PBEsol gives ordered Si1.5Sn0.5C [No. 8] a calculated electronic band gap of 0.00 eV.
SCAN+rVV10 gives TiNbAl [No. 194] an electronic density of states near the Fermi level (within about 0.2 eV) of 0.426 states/eV per atom.